Calculated properties

Formula; Symmetry; Functional; ⟨d⟩ from the O site to its 2 NNs [angstrom]
BaAu2SnO2Se2; C2, No. 5; hybrid DFT (HSE06); 2.018